First-principles data

## AsTe$_{2}$ [P$\bar{3}$m1]
r2SCAN meta-GGA results
remark: doubtful
mean Fermi velocity: 9.320 10⁵ m/s

## ZnCoHfSc [P4mm], zirconium substitutional on hafnium, doped with 12.5% zirconium
r2SCAN meta-GGA results
remark: doubtful
net spin moment of the cell: 5.257 μB
largest spin moment on one atom: 1.447 μB

## NiPtCo$_{4}$Fe$_{4}$ [P4mm]
DFT (PBEsol) results
density of states within about 0.4 eV of the Fermi level: 0.847 states/eV per atom
spin polarisation near the Fermi level: -51.73 %
largest spin moment on one atom: 2.790 μB

## (101) U$_{2}$N$_{2}$Te surface [I4/mmm], 7.3 Å thick
DFT (PBEsol) results
computed band gap: 0.00 eV

## Ta4Cr [I4/m], (100) surface, 3.6 Å film
SCAN+rVV10 results
remark: doubtful: it includes the strain energy of another functional's geometry
surface energy: 2.70 J/m2

## MnTi$_{2}$S$_{6}$ [C2/m]
r²SCAN+rVV10 results
remark: doubtful: the gap is so narrow that the bands may be crossed or inverted
computed band gap: 0.14 eV

## In2Al4N3P3 [P3m1]
HSE06 hybrid DFT results
computed widest gap near the Fermi level: 0.213 eV
computed gap between filled and empty levels: 0.213 eV

## (110) AlCo$_{2}$Zr surface [Fm$\bar{3}$m], 4.2 Å thick
DFT (PBEsol) results
density of states within about 0.2 eV of the Fermi level: 0.656 states/eV per atom
largest spin moment on one atom: 0.000 μB

## VHf$_{2}$S$_{4}$Te$_{2}$ [C2/m], 2D sheet, 1L
rVV10 results
formation energy: -1.02 eV/atom

## Pb$_{3}$SnCa$_{2}$Sr$_{2}$Te$_{8}$ [C2/m]
PET-OMAD-S (machine-learned potential) results
shear modulus (Hill average): 21.71 GPa
Young's modulus (Hill average): 54.96 GPa
highest zone-centre vibration of the computed cell: 162.8 cm⁻¹
energy of mixing from SrCaSn2Te4 and SrCaPb2Te4 in the P2/m structure: -1.368 meV/atom
Poisson's ratio (Hill average): 0.266
longitudinal speed of sound in a polycrystal: 3.310 km/s

## Al$_{3}$InP$_{2}$As$_{2}$ [Cm], antimony substitutional on phosphorus (next to 3 Al and 1 In), 1 out of 8
HSE06 hybrid DFT results
computed widest gap near the Fermi level: 2.097 eV
computed gap between filled and empty levels: 2.097 eV

## GaNbTiC [P$\bar{3}$m1], neutral niobium antisite on the gallium site, calculated in a cell of 32 atoms
DFT (PBEsol) results
density of states within about 0.4 eV of the Fermi level: 0.451 states/eV per atom

## (100) NaK$_{2}$SbO$_{4}$ surface [I$\bar{4}$], 12.2 Å thick
DFT (PBEsol) results
electron affinity: 3.47 eV

## HfZrSn2S8 [I-4m2], (100) surface, 8.3 Å film
HSE06 hybrid DFT results
ionization potential: 6.64 eV

## NiZrSi [Imm2], neutral interstitial carbon atom, calculated in a cell of 24 atoms
r2SCAN meta-GGA results
density of states within about 0.4 eV of the Fermi level: 0.504 states/eV per atom

## PbMnSc [P4/nmm]
HSE06 hybrid DFT results
density of states within about 0.4 eV of the Fermi level: 0.299 states/eV per atom
spin polarisation near the Fermi level: -37.58 %
largest spin moment on one atom: 4.358 μB